DFT results

Q: What does PBEsol on HSE06 geometries give for Cu_Ge in tetragonal germania (charge +1, spin 2, about C2v symmetry, nucleus: Ge with 6 O at 1.82 to 1.98 Å, 2.94 Å from the atom with the most spin, mean of 2 alike) (remark: not a gapped ground state in this method)?
A: The C_Q(⁷³Ge) is 18.4 MHz and the net unpaired spin inside the atomic Voronoi polyhedron is -0.005 electrons.